First-principles data

compound & space group & method & result \\
\hline
HoPdTl & P$\bar{6}$2m, No. 189 & r2SCAN meta-GGA & Tl-site V$_{zz}$ -19.5 ×10²¹ V/m²; asymmetry parameter of the electric field gradient at Tl 0.45 \\
Sc3P2Se & I4/mmm & r2SCAN meta-GGA & real permittivity ε′ at 633 nm 7.6; imaginary permittivity ε″ at 633 nm 7.8 \\